(101) face of α-cristobalite SiO<sub>2</sub> carrying 4.9 OCH<sub>3</sub> per nm², etch step (*O)3Si(OCH3) + HF(g) + HF(g) → (*O)2SiF(OCH3) + *OH + HF(g) (HF breaking the Si-O back bond, with a second HF as the proton's relay), cell area 1.63 nm² by r2SCAN+rVV10 (remark: not checked against measurements; a better way to the gas may need less) => E<sub>des</sub> of the gaseous product 0.43 eV